DFT results

According to HSE06 hybrid DFT, the (100) facet of barium palladium phosphide (BaPd2P4) (I4/mmm) (slab thickness = 10.2 Å) has a calculated electronic band gap of 0.0 eV.
At the HISS+SOC level, the (110) surface of zinc-blende BePo (F-43m) (8.2 Å film) shows a calculated electronic band gap of 1.8 eV.
At the HISS+SOC level, a 2D sheet of calcium thorium iodide (CaThI6) (C2/m) (1 ML) shows a calculated electronic band gap of 3.9 eV.
At the DFT-LDA level, the (11-20) facet of rubidium zinc phosphide (RbZnP) (P-6m2) (slab thickness = 6.1 Å) shows a calculated electronic band gap of 0.9 eV.
At the BEEF-vdW level, Sc2Co3Cu4 (Fmmm) shows a calculated electronic band gap of 0.0 eV.
At the HSE06 hybrid DFT level, the Mg-Pd-Ga-Al compound Mg4Pd2GaAl (P-6m2) shows a calculated electronic band gap of 0.0 eV.
At the HSE06 hybrid DFT level, the (110) facet of Pt-Au compound Pt3Au (Pmmm) (slab thickness = 4.6 Å) shows a calculated electronic band gap of 0.0 eV.
According to HSE06 hybrid DFT, the (001) facet of Ag-In compound Ag5In4 (P-1) (slab thickness = 8.8 Å) has a calculated electronic band gap of 0.0 eV.
According to rVV10, lead cadmium iodide (PbCdI4) (C2/m) has a calculated electronic band gap of 1.7 eV.
According to HSE06 hybrid DFT, the (10-10) facet of silver aluminum oxide (AgAlO2) (P6_3/mmc) (slab thickness = 12.5 Å) has a calculated electronic band gap of 2.5 eV. Experiment gives bulk AgAlO2 (orthorhombic β, Pna21) a band gap of 2.95 eV.
According to HSE12s, the (11-20) facet of Sc-Pt-Al compound ScPt4Al3 (R-3m) (slab thickness = 10.7 Å) has a calculated electronic band gap of 0.0 eV.
According to DFT-LDA, the Mn-Fe-Co-Pt compound MnFe2CoPt2 (P4mm) (remark: doubtful) has a calculated electronic band gap of 0.0 eV.